First-principles data

anatase TiO2, vanadium incorporated on the Ti sublattice, charge 0, spin 1/2, about Cs symmetry, nucleus: Ti with 6 O at 1.90 to 1.99 Å, 3.77 Å from the atom with the most spin, mean of 2 alike; PBEsol on HSE06 geometries (remark: hardly checked against measurements for such a metal); isotropic hyperfine parameter a for ⁴⁷Ti: 0.37 MHz; A_dip(⁴⁷Ti) (A∥ = A_iso + 2A_dip): -0.38 MHz